Calculated properties

- Nb2CoAl3 (R-3m): RPA@r2SCAN ΔEf -0.43 eV/atom
- Ti2NbSb (Ama2): WC (remark: doubtful: it includes the strain energy of another functional's geometry) ΔEf -0.37 eV/atom
- PdNi2Zn (P4/mmm): PBEsol+SOC DOS within ~0.2 eV of EF 1.008 states/eV per atom, largest local magnetic moment (spin contribution) 0.488 μB, maximum absolute m_orb over all atomic sites 0.035 μB
- cubic double perovskite Ba2ZnUO6: r2SCAN meta-GGA calculated bandgap 1.95 eV
- MoCr4Mg (F-43m): DFT-LDA calculated bandgap 0.00 eV
- ordered Sr0.5Ca1.5RuGa (Cm), +3.38% shear strain between [010] and [100]: DFT (PBEsol) DOS within ~0.4 eV of EF 0.678 states/eV per atom, E(ε) − E(0) 1.921 meV atom⁻¹, tangential stress 0.600 GPa
- Zr2TiWN4 (C2/m): DFT (PBEsol) atomic volume 10.6 Å^3/atom
- Co6CuAg (Pmm2), at 10 GPa: MS-B86bl DOS within ~0.2 eV of EF 0.699 states/eV per atom, spin polarization near EF -58.87 %, largest local magnetic moment (spin contribution) 1.888 μB